{"compound": "ordered Mo3Sn0.5Ge0.5", "space_group": "Pm-3, no. 200", "method": "r²SCAN", "mass per unit volume [g/cm^3]": 10.04, "average nearest-neighbor distance ⟨d_NN⟩ [Å]": 2.536, "unit-cell parameter a [Å]": 5.024, "mean nearest-neighbour (NN) distance of germanium for a coordination number of 12 [Å]": 2.794, "mean nearest-neighbour (NN) distance of tin for a coordination number of 12 [Å]": 2.824}
{"compound": "As2 Ga5 In1 P4", "space_group": "P3m1, no. 156", "method": "GGA-PBEsol", "formation energy from the elements [eV/atom]": -0.3}